{"formula": "TaMo3", "sg": "Fm-3m", "case": "(110) surface, 11.2 Å film", "xc": "hybrid DFT (HSE06)", "DOS near E_F (about ±0.2 eV) [states/eV per atom]": 0.568}
{"formula": "CuZn₂Al", "case": "film with its surfaces parallel to the (100) planes, film thickness ~9 Å, plane indexed on the ordered lattice, Ga replacing the outermost Al atoms", "xc": "DFT (PBEsol)", "remark": "doubtful", "DOS near E_F (about ±0.2 eV) [states/eV per atom]": 0.302}
{"formula": "Nb₂IrPd", "case": "film with its surfaces parallel to the (110) planes, around 8 angstroms thick, outermost niobium swapped out for vanadium", "xc": "vdW-DF2", "DOS near E_F (about ±0.2 eV) [states/eV per atom]": 0.996}
{"formula": "ZrNbGa", "sg": "No. 129", "xc": "WC", "DOS near E_F (about ±0.2 eV) [states/eV per atom]": 0.836}
{"formula": "Ru₅Ir", "sg": "No. 189", "xc": "DFT (LDA)", "DOS near E_F (about ±0.2 eV) [states/eV per atom]": 0.767}
{"formula": "Nb₈Rh", "sg": "No. 139", "case": "(110) face, 6.8 Å slab", "xc": "r2SCAN+rVV10", "DOS near E_F (about ±0.2 eV) [states/eV per atom]": 1.101}
{"formula": "Nb₅Mo₄", "sg": "No. 139", "case": "(110) face, 6.8 Å slab", "xc": "hybrid DFT (HSE06)", "remark": "doubtful", "DOS near E_F (about ±0.2 eV) [states/eV per atom]": 0.838}
{"formula": "HfZrN₂", "sg": "No. 12", "case": "(010) face, 4.7 Å slab", "xc": "DFT (r2SCAN)", "DOS near E_F (about ±0.2 eV) [states/eV per atom]": 0.605}
{"formula": "Ni2Cu3Al3", "sg": "P-62m", "xc": "DFT (PBEsol)", "remark": "doubtful: the k-mesh, or the interpolation on it, may be too coarse", "DOS near E_F (about ±0.2 eV) [states/eV per atom]": 0.278}
{"formula": "LaScP", "sg": "I4/mmm", "case": "(100) surface, 4.2 Å film", "xc": "DFT (r2SCAN)", "DOS near E_F (about ±0.2 eV) [states/eV per atom]": 1.419}
{"formula": "Ta₃TiC₄", "sg": "No. 139", "xc": "DFT (r2SCAN)", "DOS near E_F (about ±0.2 eV) [states/eV per atom]": 0.298}
{"formula": "ZrCoSi", "sg": "P4/nmm", "xc": "DFT (LDA)", "DOS near E_F (about ±0.2 eV) [states/eV per atom]": 0.887}
{"formula": "BaAg₃In", "sg": "No. 107", "case": "(100) face, 5.0 Å slab", "xc": "DFT (r2SCAN)", "DOS near E_F (about ±0.2 eV) [states/eV per atom]": 0.538}
{"formula": "Sr₂Ag₂Ge", "sg": "No. 15", "xc": "SOGGA", "DOS near E_F (about ±0.2 eV) [states/eV per atom]": 0.254}
{"formula": "UMn₄P₂", "sg": "No. 136", "case": "(001) face, 5.4 Å slab", "xc": "PBEsol+SOC", "remark": "doubtful", "DOS near E_F (about ±0.2 eV) [states/eV per atom]": 1.729, "max. atomic spin moment m_s [μB]": 2.399, "maximum magnitude of the site-projected orbital moment [μB]": 0.858}
{"formula": "YAgAl", "sg": "P-62m", "case": "(10-10) surface, 12.4 Å film", "xc": "hybrid DFT (HSE06)", "DOS near E_F (about ±0.2 eV) [states/eV per atom]": 0.556}
{"formula": "Ta3C2", "sg": "R-3c", "case": "(0001) surface, 9.9 Å film", "xc": "TM", "DOS near E_F (about ±0.2 eV) [states/eV per atom]": 0.639}
{"formula": "Mg₃Y₄Ru₂", "sg": "No. 10", "case": "(110) face, 6.8 Å slab", "xc": "DFT (PBEsol)", "DOS near E_F (about ±0.2 eV) [states/eV per atom]": 0.745}
{"formula": "V3Ru", "sg": "Cmcm", "case": "(001) surface, 6.3 Å film", "xc": "HSE03", "DOS near E_F (about ±0.2 eV) [states/eV per atom]": 0.987}
{"formula": "Fe₅Sn", "sg": "No. 164", "case": "(101̄0) face, 7.1 Å slab", "xc": "HISS", "DOS near E_F (about ±0.2 eV) [states/eV per atom]": 0.209, "spin polarization ratio near the Fermi energy [%]": -3.78, "max. atomic spin moment m_s [μB]": 3.100}
{"formula": "HfAuIn", "sg": "I4/mmm", "case": "(110) surface, 9.5 Å film", "xc": "DFT (r2SCAN)", "DOS near E_F (about ±0.2 eV) [states/eV per atom]": 0.450}
{"formula": "Co₃Al₄", "sg": "No. 166", "case": "(0001) face, 19.2 Å slab", "xc": "WC", "DOS near E_F (about ±0.2 eV) [states/eV per atom]": 0.686}
{"formula": "V₃B₄", "sg": "No. 71", "case": "(010) face, 6.0 Å slab", "xc": "DFT (LDA)", "DOS near E_F (about ±0.2 eV) [states/eV per atom]": 0.739, "spin polarization ratio near the Fermi energy [%]": -2.40, "max. atomic spin moment m_s [μB]": 1.032}
{"formula": "YMnGe", "sg": "No. 129", "case": "(001) face, 14.3 Å slab", "xc": "DFT (PBEsol)", "DOS near E_F (about ±0.2 eV) [states/eV per atom]": 0.564, "spin polarization ratio near the Fermi energy [%]": -51.77, "max. atomic spin moment m_s [μB]": 2.092}